DFT results

compound  symmetry  system  functional  computed bandgap energy [eV]  experiment
GeSe  -  sheet, -3% biaxial strain in its plane  HSE06  1.0  -
La2BiO2  I4/mmm  -  PBE  0.0  -
Cu2In2SSe3  C2  -  PBE  0.0  CuInS0.5Se1.5 (alloy, I-42d): band gap = 1.0 eV (film, spray pyrolysis)
Mg10TlAs  Amm2  -  LDA  0.0  -
Cu2CoSnSe4  C2  +3% biaxial strain in the (001) plane  HSE06  0.7  -
Ba2LaNbO6  C2/m  -2% equibiaxial strain in (100)  PBEsol  3.2  -
In4Ga3As3Sb4  Cm  at a pressure of 1.5 GPa  r2SCAN  0.2  -
PtNiGe2  P21/m  -0.5% biaxial strain in the (001) plane  SCAN  0.0  -